First-principles data

| compound | space group | case | theory | remark | bulk modulus [GPa] | lab value |
|---|---|---|---|---|---|---|
| Al4Co3Ir | P4/mmm | - | PET-OMat-S (machine-learned potential) | - | 186 | - |
| Co3Fe2Pt4 | C2/m | - | SevenNet-0 (machine-learned potential) | - | 190 | - |
| InTa8 | I4/mmm | - | PET-OMat-S (machine-learned potential) | - | 168 | - |
| Nb2P3 | C2/m | - | PET-OMat-S (machine-learned potential) | - | 97 | - |
| ordered Ge0.5Si0.5O2 | Cmmm | - | r2SCAN meta-GGA | - | 283 | - |
| CdRb2SnTe4 | I-42m | - | DFT (PBEsol) | - | 18 | - |
| AlCo2NiPt2 | C2/m | - | PET-OMat-S (machine-learned potential) | - | 190 | - |
| AgGaS2 | P-4m2 | - | DFT (PBEsol) | - | 74 | AgGaS2 (chalcopyrite, I-42d): bulk modulus 67 GPa |
| HfPt2SSe5 | Cm | - | PET-OMAD-S+D3(BJ) (machine-learned potential) | doubtful: it relaxed to a cell whose proportions differ from the given one's by over 8% | 55 | - |
| Au2In2Sc3Zn2 | Cm | - | SevenNet-0 (machine-learned potential) | - | 79 | - |
| KScTe2 | R-3m | - | DFT-LDA | - | 38 | - |
| Sc4ZrCd5 | P4/mmm | - | DFT (PBEsol) | - | 81 | - |
| MnSTe | F-43m | - | PET-OMat-S (machine-learned potential) | - | 53 | - |
| Tl2BiSbO8 | Immm | - | DFT (PBEsol) | doubtful: the cell is unstable against strain in DFT | 128 | - |
| N4V3Zr | Cmmm | - | MACE-MPA-0 (machine-learned potential) | - | 241 | - |
| Ca2Ga3LaPdPt2 | Amm2 | - | PET-OMat-S (machine-learned potential) | - | 75 | - |
| ordered Mg0.25Zn0.75Se | P-4m2 | with the lattice vectors of CdZn3Se4 | PET-OMat-S (machine-learned potential) | - | 47 | - |
| GaSiTi6 | P-6m2 | - | PET-OMAD-S (machine-learned potential) | - | 117 | - |
| Co5Si | P-62m | - | PET-OMat-S (machine-learned potential) | - | 188 | - |
| As3Ba2Pd2Pt2 | I-4m2 | - | DFT (PBEsol) | - | 100 | - |
| ScTaCo4Ga2 | P-6m2 | - | MACE-MPA-0 (machine-learned potential) | - | 153 | - |
| Na5HF4 | C2/m | - | PET-MAD-S 1.6 (machine-learned potential) | - | 43 | - |
| CrPt4AuP | P4/mmm | on the lattice of CrPt4CoP | PET-OMat-S (machine-learned potential) | - | 327 | - |
| MgO | Fm-3m | - | DFT-LDA | - | 161 | bulk modulus 160 GPa (periclase, isothermal) |